amorphous oxide with a metal composition of In:Ga:Zn = 3:2:1, O atom (bonded to 2 In and 1 Zn; 3.96 Å from the defect) at an O vacancy holding one H (charge +1; as H on metal; the missing O was bonded to 1 In, 1 Ga and 2 Zn; nearest metals In at 2.0 Å, Zn at 2.1 Å, Zn at 2.3 Å, Ga at 2.5 Å and In at 3.6 Å)
functional: r2SCAN meta-GGA
remark: such values missed their lab check; a learned potential made the glass; includes a lasting rearrangement of the glass
¹⁷O quadrupolar coupling constant C_Q: 4.00 MHz
asymmetry parameter η of the electric field gradient tensor: 0.62

indium zinc oxide (amorphous, 1 In per 2 Zn), O atom (bonded to 3 In; to 2 In and 2 Zn without the defect; 2.24 Å from the defect) at interstitial H (charge +1; as a hydroxyl; nearest metals In at 2.5 Å, In at 2.5 Å, In at 2.6 Å, In at 2.7 Å and In at 3.5 Å)
functional: r2SCAN meta-GGA
remark: such values missed their lab check; a learned potential made the glass; includes a lasting rearrangement of the glass
¹⁷O quadrupolar coupling constant C_Q: 5.06 MHz
asymmetry parameter η of the electric field gradient tensor: 0.79

amorphous Ga-Zn oxide (Ga:Zn = 1:5), O atom (bonded to 3 Zn; to 4 Zn without the defect; 2.67 Å from the defect) at an O vacancy holding one H (charge +1; as H on metal; the missing O was bonded to 4 Zn; nearest metals Zn at 1.9 Å, Zn at 2.0 Å, Zn at 2.0 Å, Zn at 2.4 Å and Zn at 3.1 Å)
functional: r2SCAN meta-GGA
remark: such values missed their lab check; a learned potential made the glass
¹⁷O quadrupolar coupling constant C_Q: 2.87 MHz
asymmetry parameter η of the electric field gradient tensor: 0.53

amorphous Ga-Zn oxide (Ga:Zn = 2:1), O atom (bonded to 3 Ga; 2.56 Å from the defect) at interstitial H (charge -1; as H on metal; nearest metals Zn at 1.6 Å, Ga at 1.8 Å, Ga at 2.9 Å, Zn at 3.1 Å and Zn at 3.2 Å)
functional: r2SCAN meta-GGA
remark: such values missed their lab check; a learned potential made the glass; usually not the lowest form at this charge
¹⁷O quadrupolar coupling constant C_Q: 5.75 MHz
asymmetry parameter η of the electric field gradient tensor: 0.09

InGaZnO4 in the amorphous state, O atom (bonded to 3 In and 1 Zn; 3.73 Å from the defect) at interstitial H (charge +1; as a hydroxyl; nearest metals Zn at 2.6 Å, In at 2.6 Å, Ga at 2.6 Å, In at 2.7 Å and Zn at 2.8 Å)
functional: HSE06 on r²SCAN geometries
remark: such values missed their lab check; a learned potential made the glass; includes a lasting rearrangement of the glass
¹⁷O quadrupolar coupling constant C_Q: 1.63 MHz

indium gallium oxide (amorphous, 3 In per 1 Ga), O atom (bonded to 3 In; to 3 In and 1 Ga without the defect; 2.35 Å from the defect) at an O vacancy (charge +2; the missing O was bonded to 4 In; nearest metals In at 2.1 Å, In at 2.2 Å, In at 2.4 Å, In at 2.6 Å and In at 3.5 Å)
functional: HSE06 on r²SCAN geometries
remark: such values missed their lab check; a learned potential made the glass; the structure isn't a minimum in HSE06
¹⁷O quadrupolar coupling constant C_Q: 3.88 MHz

indium gallium oxide (amorphous, 2 In per 1 Ga), O atom (bonded to 2 In and 1 Ga; 3.42 Å from the defect) at interstitial H (charge -1; as a hydroxyl; nearest metals In at 2.6 Å, In at 2.6 Å, In at 2.8 Å, In at 2.9 Å and In at 3.3 Å)
functional: r2SCAN meta-GGA
remark: such values missed their lab check; a learned potential made the glass; metals trap two of the electrons, and in HSE06 such forms are almost never as stable as charge +1
¹⁷O quadrupolar coupling constant C_Q: 5.86 MHz
asymmetry parameter η of the electric field gradient tensor: 0.26

gallium zinc oxide (amorphous, 5 Ga per 1 Zn), O atom (bonded to 3 Ga; 3.15 Å from the defect) at an O vacancy holding one H (charge +1; as H on metal; the missing O was bonded to 2 Ga and 1 Zn; nearest metals Ga at 2.0 Å, Ga at 2.0 Å, Zn at 2.6 Å, Ga at 3.1 Å and Ga at 3.3 Å)
functional: r2SCAN meta-GGA
remark: such values missed their lab check; a learned potential made the glass
¹⁷O quadrupolar coupling constant C_Q: 4.32 MHz
asymmetry parameter η of the electric field gradient tensor: 0.83

amorphous oxide with a metal composition of In:Ga:Zn = 2:1:3, O atom (bonded to 1 Ga and 3 Zn; 3.05 Å from the defect) at an O vacancy holding one H (charge -1; as H on metal; the missing O was bonded to 1 In and 2 Zn; nearest metals Zn at 1.2 Å, In at 1.8 Å, Zn at 2.0 Å, Zn at 3.2 Å and Zn at 3.3 Å)
functional: HSE06 on r²SCAN geometries
remark: such values missed their lab check; a learned potential made the glass; it may ionize in a larger cell; metals trap two of the electrons, and in HSE06 such forms are almost never as stable as charge +1; the sign means little, as η is near 1
¹⁷O quadrupolar coupling constant C_Q: -2.64 MHz

amorphous In-Ga oxide (In:Ga = 1:2), O atom (bonded to 1 In and 2 Ga; 2.76 Å from the defect) at interstitial H (charge -1; as H on metal; nearest metals Ga at 1.5 Å, Ga at 1.9 Å, Ga at 2.8 Å, In at 3.0 Å and Ga at 3.1 Å)
functional: LAK on r²SCAN geometries
remark: such values missed their lab check; a learned potential made the glass; usually not the lowest form at this charge
¹⁷O quadrupolar coupling constant C_Q: 4.90 MHz

indium zinc oxide (amorphous, 2 In per 1 Zn), O atom (bonded to 2 In and 1 Zn; 3.69 Å from the defect) at an O vacancy (charge 0; the missing O was bonded to 3 In; nearest metals In at 1.6 Å, In at 2.0 Å, In at 2.1 Å, Zn at 3.6 Å and Zn at 3.6 Å)
functional: HSE06 on r²SCAN geometries
remark: such values missed their lab check; a learned potential made the glass
¹⁷O quadrupolar coupling constant C_Q: 3.30 MHz

amorphous oxide with a metal composition of In:Ga:Zn = 1:4:1, O atom (bonded to 2 Ga and 1 Zn; 3.26 Å from the defect) at interstitial H (charge +1; as a hydroxyl; nearest metals Ga at 2.4 Å, In at 2.7 Å, Ga at 3.0 Å, Zn at 3.1 Å and Ga at 3.4 Å)
functional: LAK on r²SCAN geometries
remark: such values missed their lab check; a learned potential made the glass
¹⁷O quadrupolar coupling constant C_Q: 4.41 MHz

indium gallium oxide (amorphous, 1 In per 5 Ga), O atom (bonded to 3 Ga; 1.35 Å from the defect) at an O vacancy with two H 4.2 and 7.2 Å away (charge +2; as one H on metal and a hydroxyl; the missing O was bonded to 3 Ga; the metals nearest to the vacant site are Ga at 1.9 Å, Ga at 2.2 Å, Ga at 2.3 Å, Ga at 3.0 Å and Ga at 3.0 Å)
functional: HSE06 on r²SCAN geometries
remark: such values missed their lab check; a learned potential made the glass
¹⁷O quadrupolar coupling constant C_Q: 5.11 MHz

amorphous In-Zn oxide (In:Zn = 1:5), O atom (neighbours Zn at 1.86 Å (which has 3 O), Zn at 1.95 Å (4 O), Zn at 2.14 Å (4 O), In at 2.17 Å (5 O); 2.46 Å from the defect) at an O vacancy (charge +2; the missing O was bonded to 1 In and 3 Zn; nearest metals Zn at 2.0 Å, Zn at 2.2 Å, Zn at 2.5 Å, In at 2.6 Å and In at 3.3 Å)
functional: HSE06 on r²SCAN geometries
remark: such values missed their lab check; a learned potential made the glass
¹⁷O quadrupolar coupling constant C_Q: 3.16 MHz
asymmetry parameter η of the electric field gradient tensor: 0.35

Ga2O3 in the amorphous state, O atom (bonded to 3 Ga at 1.83 to 2.01 Å) (the higher in coupling of 2 such), sample 8, generated by quenching, no defect introduced
functional: r2SCAN meta-GGA
remark: such values missed their lab check; a learned potential made the glass
¹⁷O quadrupolar coupling constant C_Q: 5.05 MHz
asymmetry parameter η of the electric field gradient tensor: 0.41

amorphous In-Ga-Zn oxide (In:Ga:Zn = 1:3:6), O atom (bonded to 1 In and 2 Ga; 3.85 Å from the defect) at an O vacancy (charge +2; the missing O was bonded to 1 Ga and 3 Zn; nearest metals Zn at 2.2 Å, Ga at 2.3 Å, Zn at 2.5 Å, Zn at 2.6 Å and Ga at 3.1 Å)
functional: LAK on r²SCAN geometries
remark: such values missed their lab check; a learned potential made the glass; includes a lasting rearrangement of the glass
¹⁷O quadrupolar coupling constant C_Q: 4.46 MHz

amorphous oxide with a metal composition of In:Ga:Zn = 1:3:2, O atom (bonded to 1 In, 1 Ga and 2 Zn; 2.93 Å from the defect) at an O vacancy with one H 2.1 Å away (charge -1; as H on metal; the missing O was bonded to 1 In, 1 Ga and 1 Zn; the metals nearest to the vacant site are Zn at 1.5 Å, Ga at 1.6 Å, In at 2.4 Å, Ga at 3.1 Å and Zn at 3.3 Å)
functional: LAK on r²SCAN geometries
remark: such values missed their lab check; a learned potential made the glass; the structure isn't a minimum in HSE06; metals trap two of the electrons, and in HSE06 such forms are almost never as stable as charge +1
¹⁷O quadrupolar coupling constant C_Q: -2.19 MHz

amorphous In-Zn oxide (In:Zn = 5:1), O atom (bonded to 3 In; 3.43 Å from the defect) at an O vacancy holding one H (charge +1; as H on metal; the missing O was bonded to 3 In; nearest metals In at 2.1 Å, In at 2.3 Å, In at 2.4 Å, Zn at 3.1 Å and In at 3.8 Å)
functional: HSE06 on r²SCAN geometries
remark: such values missed their lab check; a learned potential made the glass
¹⁷O quadrupolar coupling constant C_Q: 4.53 MHz

amorphous In-Ga-Zn oxide (In:Ga:Zn = 1:2:1), O atom (bonded to 3 In and 1 Zn; 3.99 Å from the defect) at interstitial H (charge +1; as a hydroxyl; nearest metals Ga at 2.3 Å, Ga at 2.6 Å, In at 2.7 Å, Ga at 2.8 Å and In at 3.0 Å)
functional: LAK on r²SCAN geometries
remark: such values missed their lab check; a learned potential made the glass
¹⁷O quadrupolar coupling constant C_Q: 2.86 MHz

amorphous oxide with a metal composition of In:Ga:Zn = 2:3:1, O atom (bonded to 2 In and 1 Ga at 1.84 to 2.15 Å), sample 7, generated by quenching, no defect introduced
functional: r2SCAN meta-GGA
remark: such values missed their lab check; a learned potential made the glass
¹⁷O quadrupolar coupling constant C_Q: 5.03 MHz
asymmetry parameter η of the electric field gradient tensor: 0.51

amorphous In-Ga-Zn oxide (In:Ga:Zn = 3:1:2), O atom (bonded to 3 In and 1 Zn; 3.09 Å from the defect) at interstitial H (charge +1; as a hydroxyl; nearest metals In at 2.4 Å, In at 2.4 Å, Ga at 2.4 Å, Zn at 2.6 Å and Zn at 3.2 Å)
functional: LAK on r²SCAN geometries
remark: such values missed their lab check; a learned potential made the glass
¹⁷O quadrupolar coupling constant C_Q: -1.01 MHz

gallium zinc oxide (amorphous, 1 Ga per 2 Zn), O atom (bonded to 2 Ga and 1 Zn; 1.81 Å from the defect) at an O vacancy (charge +2; the missing O was bonded to 1 Ga and 2 Zn; nearest metals Ga at 1.9 Å, Zn at 2.6 Å, Zn at 3.0 Å, Ga at 3.0 Å and Zn at 3.6 Å)
functional: LAK on r²SCAN geometries
remark: such values missed their lab check; a learned potential made the glass; the sign means little, as η is near 1
¹⁷O quadrupolar coupling constant C_Q: -4.57 MHz

amorphous In-Ga oxide (In:Ga = 1:1), O atom (bonded to 1 In and 3 Ga at 1.91 to 2.45 Å), defect-free, quenched sample 7
functional: HSE06 on r²SCAN geometries
remark: such values missed their lab check; a learned potential made the glass
¹⁷O quadrupolar coupling constant C_Q: -3.55 MHz

gallium zinc oxide (amorphous, 1 Ga per 1 Zn), O atom (bonded to 1 Ga and 2 Zn at 1.82 to 1.94 Å) (the lower in coupling of 2 such), sample 5, generated by quenching, no defect introduced
functional: r2SCAN meta-GGA
remark: such values missed their lab check; a learned potential made the glass
¹⁷O quadrupolar coupling constant C_Q: 5.03 MHz
asymmetry parameter η of the electric field gradient tensor: 0.15

In2O3 in the amorphous state, O atom (bonded to 4 In; 3.31 Å from the defect) at an O vacancy with one H 2.1 Å away (charge -1; as H on metal; the missing O was bonded to 3 In; the metals nearest to the vacant site are In at 1.6 Å, In at 1.8 Å, In at 2.1 Å, In at 3.6 Å and In at 3.8 Å)
functional: LAK on r²SCAN geometries
remark: such values missed their lab check; a learned potential made the glass; it may ionize in a larger cell; metals trap two of the electrons, and in HSE06 such forms are almost never as stable as charge +1
¹⁷O quadrupolar coupling constant C_Q: 1.60 MHz